Calculated properties

compound & system & method & remark & result \\
\hline
amorphous SiO2 with 4.1 Si-CH3 per nm² & etch step (*O)3Si(CH3) + HF(g) → (*O)3SiF + CH4(g) (HF replacing CH3), Si site with initial d(Si–O) = 1.62, 1.64, 1.67 Å and d(Si–C) = 1.85 Å, 1.45 nm² supercell & transition-state theory on ωB97M-V//r²SCAN+rVV10 & r2SCAN+rVV10 missed its lab check on barriers; may include the release of crowding strain; one patch of a glass that a learned potential made; one site of one small amorphous model & base-10 logarithm of the forward rate per unoccupied site in s⁻¹, from the gas at 1 Torr, 25 °C -23.0; base-10 logarithm of the forward rate per unoccupied site in s⁻¹, from the gas at 1 Torr, 250 °C -12.2; base-10 logarithm of the forward rate per unoccupied site in s⁻¹, from the gas at 1 Torr, 600 °C -6.4; log10 of the surface reaction rate constant in s⁻¹ at 25 °C, from the adsorbed state -19.5; log10 of the surface reaction rate constant in s⁻¹ at 250 °C, from the adsorbed state -6.2; log10 of the surface reaction rate constant in s⁻¹ at 600 °C, from the adsorbed state 0.9 \\
otherwise hydrogen-covered silicon (111) surface & reaction SiH2Cl2(g) → SiH2Cl* + Cl* (dissociative adsorption) at two neighbouring top atoms (bare Si and bare Si), in-plane supercell area 1.15 nm² & transition-state theory on RPBE//r²SCAN+rVV10 & r2SCAN+rVV10 missed its lab check on barriers & log10 of the rate in s⁻¹ per unoccupied site for gas-phase reactant at 1 Torr crossing the barrier at 400 °C -0.7; log10 of the rate in s⁻¹ per unoccupied site for gas-phase reactant at 1 Torr crossing the barrier at 600 °C -0.2; log10 of the rate in s⁻¹ per unoccupied site for gas-phase reactant at 1 Torr crossing the barrier at 800 °C 0.2; log10 of the rate in s⁻¹ per unoccupied site for gas-phase reactant at 1 Torr crossing the barrier at 1000 °C 0.5 \\
otherwise H-covered Si(001)-2×1 & reaction SiH4(g) → SiH3* + H* (dissociative adsorption) at the two atoms of one dimer (bare Ge and bare Ge), 2.36 nm² cell & transition-state theory on ωB97M-V//r²SCAN+rVV10 & r2SCAN+rVV10 missed its lab check on barriers & log10 of the rate in s⁻¹ per unoccupied site for gas-phase reactant at 1 Torr crossing the barrier at 400 °C 0.5; log10 of the rate in s⁻¹ per unoccupied site for gas-phase reactant at 1 Torr crossing the barrier at 600 °C 1.2; log10 of the rate in s⁻¹ per unoccupied site for gas-phase reactant at 1 Torr crossing the barrier at 800 °C 1.6; log10 of the rate in s⁻¹ per unoccupied site for gas-phase reactant at 1 Torr crossing the barrier at 1000 °C 2.0; log10 of the surface reaction rate constant in s⁻¹, starting from the adsorbed state, at 400 °C 7.1; log10 of the surface reaction rate constant in s⁻¹, starting from the adsorbed state, at 600 °C 8.2 \\
Ge(110) surface with Cl termination & reaction GeH4(g) + Cl* → H* + GeH3Cl(g) (exchange with a surface group; the two bonds swap partners) at a surface Ge atom, in-plane supercell area 1.36 nm² & transition-state theory on ωB97M-V//r²SCAN+rVV10 & not checked against measurements; includes the strain of a crowded layer & log10 of the rate in s⁻¹ per unoccupied site for gas-phase reactant at 1 Torr crossing the barrier at 300 °C -14.0; log10 of the rate in s⁻¹ per unoccupied site for gas-phase reactant at 1 Torr crossing the barrier at 400 °C -11.5; log10 of the rate in s⁻¹ per unoccupied site for gas-phase reactant at 1 Torr crossing the barrier at 500 °C -9.6; log10 of the surface reaction rate constant in s⁻¹, starting from the adsorbed state, at 300 °C -7.1; log10 of the surface reaction rate constant in s⁻¹, starting from the adsorbed state, at 400 °C -4.5 \\
clean β2(2×4)-reconstructed GaAs(001) & reaction PH3(g) → PH2* + H* (dissociative adsorption; PH2 goes to the Ga atom and H to the As atom) at a threefold atom at the trench's edge and the dimer atom that it bears (bare Ga and bare As), in-plane supercell area 2.55 nm² & transition-state theory on ωB97M-V//r²SCAN+rVV10 & r2SCAN+rVV10 missed its lab check on barriers & log10 of the rate in s⁻¹ per unoccupied site for gas-phase reactant at 1 Torr crossing the barrier at 400 °C -3.1; log10 of the rate in s⁻¹ per unoccupied site for gas-phase reactant at 1 Torr crossing the barrier at 550 °C -2.0; log10 of the rate in s⁻¹ per unoccupied site for gas-phase reactant at 1 Torr crossing the barrier at 700 °C -1.2; log10 of the surface reaction rate constant in s⁻¹, starting from the adsorbed state, at 400 °C 1.7; log10 of the surface reaction rate constant in s⁻¹, starting from the adsorbed state, at 550 °C 3.6; log10 of the surface reaction rate constant in s⁻¹, starting from the adsorbed state, at 700 °C 5.0 \\
4H-SiC(000-1) with bilayer-height steps and H termination away from the reaction site & reaction C2H2(g) → C2H2* (addition to dangling bonds; one C atom bonds to the bare site) at a bare Si atom at a step's edge, neighbouring Si capped by H, 2.62 nm² simulation cell & transition-state theory on ωB97M-V//r²SCAN+rVV10 with a CCSD(T) cluster correction & r2SCAN+rVV10 missed its lab check on barriers; a lower path may exist & log10 of the rate in s⁻¹ per unoccupied site for gas-phase reactant at 1 Torr crossing the barrier at 1100 °C 4.1; log10 of the rate in s⁻¹ per unoccupied site for gas-phase reactant at 1 Torr crossing the barrier at 1350 °C 4.2; log10 of the rate in s⁻¹ per unoccupied site for gas-phase reactant at 1 Torr crossing the barrier at 1600 °C 4.2 \\
clean (110) surface of InP & reaction Zn(CH3)2(g) → ZnCH3* + CH3* (dissociative adsorption; ZnCH3 goes to the P atom and CH3 to the In atom) at two top atoms that surface each other across a trough (bare In and bare P), in-plane supercell area 1.47 nm² & transition-state theory on RPBE//r²SCAN+rVV10 & r2SCAN+rVV10 missed its lab check on barriers & log10 of the rate in s⁻¹ per unoccupied site for gas-phase reactant at 1 Torr crossing the barrier at 550 °C 0.5; log10 of the rate in s⁻¹ per unoccupied site for gas-phase reactant at 1 Torr crossing the barrier at 700 °C 0.8 \\